First-principles data

According to r²SCAN+rVV10, the band of the twist of SiH2 bonded to N and O (one mode per cell) at the reacting site after the step O-SiMe3* + SiH2(NEt2)2 → O-SiH2(NEt2)* + SiMe3(NEt2) (earlier: SiMe3(NMe2) binds at O-H and loses NMe2 as HNMe2) on OH-terminated α-cristobalite SiO₂(101) with 4.9 single Si-OH groups per nm² (in-plane cell area of 1.6 nm²) (remark: not checked against measurements; the product may have lower forms) has an infrared intensity (per cell, field normal to the surface) of 1.6 km/mol.